Calculated properties

iridium oxide, atomically thin sheet | DFT-PBE | calculated band gap 0.00 eV
hafnium molybdenum nitride HfMoN$_2$ [P$\bar{3}$m1, No. 164], ε$_{biax}$ = -1.5% in the (0001) plane | DFT-PBE | density of states within about 0.2 eV of the Fermi level 0.252 states/eV per atom | mean Fermi velocity 3.908 10⁵ m/s | energy relative to the unstrained cell 8.703 meV/atom | mean in-plane stress, positive in tension -8.723 GPa